MgTe (F-43m), (210) surface, ending in half a plane of Mg over Te, from the bulk band edges / r²SCAN+rVV10 / ionization potential (IP) 6.99 eV
Ag2HgSnSe2S2 (C2), (001) surface, ending in half a plane of Hg over Se, from the bulk band edges / r²SCAN+rVV10 / ionization potential (IP) 5.48 eV
Bi2Ge2S5 (No. 164), (0001)-oriented surface, outermost layer S, subsurface Bi, from the bulk band edges / r²SCAN+rVV10 / ionization potential (IP) 5.74 eV
Ba5Er2Al2ZrO13 (P63/mmc), (0001) surface, ending in Al over 3 O, from the bulk band edges / DFT-r2SCAN (remark: 4f levels left out) / ionization potential (IP) 4.86 eV
Sr2MnZrO6 (No. 225), (311)-oriented surface, outermost layer SrO (out of SrO3), subsurface Mn, from the bulk band edges / r²SCAN+U / ionization potential (IP) 4.37 eV
stannite copper manganese tin selenide (No. 121), (103)-oriented surface, outermost layer Cu, subsurface Se and Sn, from the bulk band edges / DFT-HSE06 / ionization potential (IP) 5.56 eV
wurtzite-stannite Cu2CdSiSe4, (120)-oriented surface, outermost layer CuSe, subsurface CdSe and Se, from the bulk band edges / DFT-HSE06 / ionization potential (IP) 5.44 eV
tellurium dioxide (TeO2) (No. 46), (010)-oriented surface, outermost layer O, subsurface TeO2, from the bulk band edges / DFT-r2SCAN / ionization potential (IP) 7.13 eV
AgAuF5 (P-1), (010) surface, ending in half a plane of Au over F, from the bulk band edges / DFT-r2SCAN / ionization potential (IP) 8.38 eV
CuGaTeS (No. 24), (110)-oriented surface, outermost layer CuGaTe2, subsurface CuGaS2, from the bulk band edges / DFT-r2SCAN / ionization potential (IP) 4.98 eV
triclinic stannous pyrophosphate, (010)-oriented surface, outermost layer half a layer of O, subsurface Sn, from the bulk band edges / DFT-HSE06 / ionization potential (IP) 7.48 eV
Ba2Ti6O13 (No. 12), (001)-oriented surface, outermost layer O, subsurface Ti (out of BaTi) and O, from the bulk band edges / DFT-HSE06 / ionization potential (IP) 3.49 eV
K4Na2Si6O15 (C2/c), (10-1) surface, ending in Na over O, from the bulk band edges / DFT-r2SCAN / ionization potential (IP) 4.29 eV
C10H8Br4CdN2 (No. 14), (11-2)-oriented surface, outermost layer Br (out of HBr2), subsurface C3H3Br (out of C5H4Br), C2NH2 (out of C3NH2), CdC3H2Br (out of CdC4H2Br2), C2NH (out of C3NH2), C5H3Br (out of C5H4Br) and N, from the bulk band edges / r²SCAN+rVV10 / ionization potential (IP) 6.54 eV
BaSrAuAs (F-43m), (111) surface, ending in half a plane of Au over Ba, from the bulk band edges / r²SCAN+rVV10 / ionization potential (IP) 3.03 eV
Cs2Al2O(PO4)2 (No. 2), (1-11)-oriented surface, outermost layer O, subsurface O and AlO, from the bulk band edges / DFT-HSE06 / ionization potential (IP) 8.43 eV
V9S8 (No. 1), (001)-oriented surface, outermost layer V2S2, subsurface S, from the bulk band edges / DFT-HSE06 / ionization potential (IP) 4.61 eV
AlSiSe3 (P-31m), (10-12) surface, ending in half a plane of Se over half a plane of Se, AlSi, half a plane of Se and 2 Se, from the bulk band edges / r²SCAN+rVV10 / ionization potential (IP) 6.11 eV
Cd4Te3S (No. 25), (010)-oriented surface, outermost layer CdTe, subsurface CdTe and CdTe, from the bulk band edges / DFT-HSE06 / ionization potential (IP) 5.70 eV
tungsten trioxide (WO3) (No. 57), (010)-oriented surface, outermost layer half a layer of O, subsurface half a layer of O and W, from the bulk band edges / DFT-HSE06 / ionization potential (IP) 8.71 eV
Ba2TmCu3O6 (P4/mmm), (102) surface, ending in O (out of CuO) over Tm, from the bulk band edges / DFT-r2SCAN (remark: 4f levels left out) / ionization potential (IP) 4.52 eV
Cs2Cu3SnF12 (No. 166), (0001)-oriented surface, outermost layer 3 F, subsurface 3 Cu, from the bulk band edges / DFT-r2SCAN / ionization potential (IP) 6.39 eV
SmSF (No. 129), (100)-oriented surface, outermost layer SmSF, subsurface SmSF, from the bulk band edges / DFT-r2SCAN (remark: 4f levels left out) / ionization potential (IP) 5.74 eV
HgAl2Te4 (I-4), (001) surface, ending in half a plane of Al over 2 Te, from the bulk band edges / r²SCAN+rVV10 / ionization potential (IP) 6.16 eV
BaZrV2O8 (No. 164), (0001)-oriented surface, outermost layer half a layer of Ba, subsurface O, from the bulk band edges / DFT-r2SCAN / ionization potential (IP) 5.89 eV
Ca2GaNbO6 (No. 12), (110)-oriented surface, outermost layer half a layer of Ga, subsurface O, from the bulk band edges / DFT-HSE06 / ionization potential (IP) 6.57 eV
CuBS2 (No. 122), (110)-oriented surface, outermost layer S, subsurface CuB, from the bulk band edges / DFT-r2SCAN / ionization potential (IP) 5.31 eV
tetraindium triselenide (In4Se3) (No. 58), (010)-oriented surface, outermost layer InSe, subsurface In and Se, from the bulk band edges / DFT-HSE06 / ionization potential (IP) 4.84 eV
SrCuO2(O2) (No. 2), (011)-oriented surface, outermost layer O, subsurface SrO, from the bulk band edges / DFT-HSE06 / ionization potential (IP) 6.65 eV
Ti6Ga2O (No. 225), (100)-oriented surface, outermost layer Ti2Ga2, subsurface Ti4O, from the bulk band edges / DFT-r2SCAN / ionization potential (IP) 3.84 eV
ZnSO4·H2O (C2/c), (010) surface, ending in 2 O over 2 H, from the bulk band edges / DFT-r2SCAN / ionization potential (IP) 8.50 eV
PbSe2 (Pa-3), (110) surface, ending in Se over Pb (out of Pb2Se2) and Se, from the bulk band edges / r²SCAN+rVV10 / ionization potential (IP) 4.40 eV